Simulation summary

At the PBE level, Pb2HfTiO6 (No. 25) (remark: doubtful) shows a conduction-band effective mass of 1.16 mₑ.

According to rev-vdW-DF2, PbSnSSe (No. 6) (-2% biaxial strain in the (001) plane) has a conduction-band effective mass of 0.24 mₑ.

At the GLLB-SC level, GaAl5P6 (No. 8) (+1% biaxial strain in the (100) plane) shows a conduction-band effective mass of 0.35 mₑ.

At the PBE level, WMoO6 (No. 35) (+3% uniaxial strain along [001], other dimensions held) (remark: doubtful) shows a conduction-band effective mass of 0.41 mₑ.

According to LDA, CdGe2I6 (No. 164) (+3% biaxial strain in the (0001) plane) has a conduction-band effective mass of 0.27 mₑ.

According to PBE+D3(BJ), ZrSn2S4Se2 (No. 156) has a conduction-band effective mass of 0.54 mₑ.

At the LAK level, Sn2WSiO8 (No. 160) shows a conduction-band effective mass of 0.72 mₑ.

According to LDA (VWN), Cu2ClI (No. 156) has a conduction-band effective mass of 0.17 mₑ.

At the GLLB-SC level, chalcopyrite MgSnP2 shows a conduction-band effective mass of 0.19 mₑ.

According to PBE, HfZrSiO6 (No. 156) has a conduction-band effective mass of 1.49 mₑ.

According to PBE, Ga2AlPAs2 (Pm) has a conduction-band effective mass of 0.07 mₑ.

At the mBJ level, GeHfO4 (No. 65) shows a conduction-band effective mass of 0.43 mₑ.

At the PBEsol level, Pb2SnHfO6 (No. 99) shows a conduction-band effective mass of 0.34 mₑ.

At the r²SCAN level, SnGe2SiO8 (No. 156) shows a conduction-band effective mass of 0.42 mₑ.

According to AM05, marcasite-type RuAs2 has a conduction-band effective mass of 0.73 mₑ.

At the r²SCAN level, TaNbV2O10 (No. 6) (remark: doubtful) shows a conduction-band effective mass of 2.57 mₑ.